Simulation summary

compound; symmetry; case; theory; remark; result
(110)-oriented SnIn surface; P4/mmm; 11.7 Å thin film; WC; -; density of states within about 0.2 eV of the Fermi level 0.519 states/eV per atom
(100)-oriented CoFe3 surface; Pmma; 4.0 Å thin film; EAM (force field); -; surface energy 1.60 J/m2
(010)-oriented Mo2TiS4 surface; C2/m; 6.3 Å thin film; DFT-LDA; -; work function 4.98 eV
(010)-oriented ordered Hf0.5Zr0.5O2 surface; Pc; 5.0 Å thin film; HSE06@PBE; -; computed smallest direct gap 5.298 eV
(111)-oriented Ag3V surface; Pm-3m; 7.2 Å thin film; DFT-LDA; doubtful: it includes the strain energy of another functional's geometry; surface energy 1.47 J/m2
Rh; Fm-3m; (001) surface, 9.6 Å film; PW91; -; density of states within about 0.2 eV of the Fermi level 1.615 states/eV per atom
Al2ScYN4; Cmmm; -; DFT (PBEsol); doubtful; "mean electronic relative permittivity 10.06; long-wavelength refractive index (mean over directions) 3.171"
(100)-oriented ZrSi2-type hafnium disilicide surface; -; 9.1 Å thin film; rev-vdW-DF2; doubtful: it includes the strain energy of another functional's geometry; surface energy 2.17 J/m2
ordered BaZr0.5Ti0.5O3; Fm-3m; bismuth at the titanium position (Bi_Ti), 1 out of 4; DFT (PBEsol); -; substitution energy 7.91 eV
ordered Si0.125Ge0.875; P-43m; aluminum at the germanium position (Al_Ge) (next to 4 Ge), 1 out of 56; DFT (PBE); -; substitution energy 0.15 eV
(100)-oriented ordered Si0.5Ge0.5 surface; Pmna; 4.0-Å-thick slab passivated with hydrogen; DFT (PBE); -; surface energy relative to the bulk and H2 molecules 0.218 J/m²
AlGa2N3; Immm; carbon at the nitrogen position (C_N) (site 2 of 2), dopant: C, 6.67%; r2SCAN meta-GGA; -; "lattice constant a 2.945 Å; lattice constant b 4.195 Å; lattice constant c 8.859 Å; mean distance from the doped site to its 6 nearest neighbours 2.087 Å; change in volume per atom 0.941 %"